Calculated properties

| crystal | space group | theory | theoretical excess of the least direct gap over the band gap by DD-RSH-CAM [eV] |
|---|---|---|---|
| Ga2GeSe | I-42d, no. 122 | DD-RSH-CAM with spin-orbit coupling | 0.00 |
| AlSiO3 | P-31m, no. 162 | DD-RSH-CAM | 0.41 |